DFT results

Compound	Case	Theory	Remark	Spin population summed over all Na atoms [electrons]	Spin population summed over all O atoms [electrons]	Spin population summed over all Sr atoms [electrons]	Spin population summed over all Ti atoms [electrons]
tetragonal O3SrTi	(Na_Sr–Na_Sr) defect complex, spin-1/2 center with charge -1 and roughly C1 symmetry	r2SCAN on HSE06 geometries	this charge is never the stable one; some of the distortion may be the host's own	0.00	1.10	-0.01	-0.09